DFT results

Hf₂CAs (#194), cell parameters taken from Hf₂CSb by r2SCAN -> mean distance to the nearest neighbour 2.493 Å, mean distance from the As site to its 6 nearest neighbours 2.914 Å
Hf₄CoGa₃ (#25) by r2SCAN -> density 11.51 g/cm³, mean distance to the nearest neighbour 2.586 Å, lattice constant a 3.721 Å, lattice constant b 3.795 Å, lattice constant c 10.03 Å, mean distance from the Hf site to its 7 nearest neighbours 2.799 Å
CeMgPO (#166) by MACE-MPA-0 (machine-learned potential) -> bulk modulus 80 GPa
La₂Pd₄Al₃Si (#115), biaxially strained by +0.8% in the (100) plane by r2SCAN -> volume 19.5 Å³/atom
BaOsGeO₆ (#149) by HSE06 -> calculated band gap 1.41 eV
In4AlP3Bi2 (I-4m2) by r2SCAN -> shear modulus (Hill average) 26.54 GPa, Young's modulus (Hill average) 68.37 GPa, elastic constant C11 94.62 GPa, elastic constant C12 26.93 GPa, elastic constant C13 41.38 GPa, elastic constant C33 75.29 GPa
ZrTaReMoS₈ (#25) by TM -> calculated band gap 0.00 eV
C₆H₁₀ClNPbS₂ (#2) by PET-OMAD-S+D3(BJ) (machine-learned potential) -> shear modulus (Hill average) 7.16 GPa, Young's modulus (Hill average) 17.97 GPa, Poisson's ratio (Hill average) 0.255, longitudinal speed of sound in a polycrystal 2.710 km/s, transverse speed of sound in a polycrystal 1.554 km/s, elastic Debye temperature 232.9 K